First-principles data

the transition state of the gas-phase protolysis Ir(acac)(CO)2 + CH3SH → Ir(CH3S)(CO)2 + Hacac (singlet path; Hacac: acetylacetone (enol), acac: acetylacetonate) was studied in ωB97X-D3(BJ), where its length of the breaking Ir–O bond equals 2.05 Å, its MBO of the breaking Ir–O bond equals 0.39, its length of the breaking H–S bond equals 1.57 Å, its MBO of the breaking H–S bond equals 0.61, its r(Ir–S) for the bond being formed equals 2.39 Å and its Mayer's bond order for the nascent iridium-sulfur bond equals 0.64. Within ωB97X-D3(BJ), the transition state of the gas-phase ligand exchange Ir(hfac)(CO)2 + SiH2Cl2 → IrCl(CO)2 + SiH2ClOC(CF3)(CHC(CF3)(O)) (singlet path; hfac: hexafluoroacetylacetonate) is found to have a length of the breaking Ir–O bond of 2.13 Å, a MBO of the breaking Ir–O bond of 0.30, a length of the breaking Si–Cl bond of 2.37 Å, a MBO of the breaking Si–Cl bond of 0.64, a r(Ir–Cl) for the bond being formed of 2.37 Å and a Mayer's bond order for the nascent iridium-chlorine bond of 0.52.